Computed values

We ran r²SCAN+rVV10 on monoclinic La4N2Te2Se (space group C2/m, monoclinic) (300 K) and found that its frequency below which phonons contribute 50% of κL is 51 cm-1 and its frequency below which phonons contribute 90% of κL is 148 cm-1. When hexagonal aluminum diboride (space group P6/mmm, hexagonal) (600 K) is calculated with DFT (r2SCAN), the third-order anharmonic force in classically sampled thermal configurations as a percent of the harmonic force is 19, the 100 × τ_4ph⁻¹/τ_total⁻¹ for heat-carrying modes is 12 and the coherence contribution to lattice thermal conductivity in percent is 3. We ran DFT (r2SCAN) on orthorhombic CaMgGeO4 (space group Pnma, orthorhombic) (300 K) and found that its 50% quantile of the κL-weighted phonon frequency distribution for a 100 nm grain size is 88 cm-1 and its 90% quantile of the κL-weighted phonon frequency distribution for a 100 nm grain size is 215 cm-1. We ran DFT (r2SCAN) on scheelite-type yttrium orthovanadate (space group I41/a, tetragonal) and found that its average longitudinal optical (LO) phonon energy is 67 meV.